Computed values

O3-NaScO₂, wavelength: 589 by HSE06 with independent particles, at long wavelengths -> long-wave refractive index by independent particles on HSE06's bands 1.81, long-wave birefringence by independent particles on HSE06's bands 0.095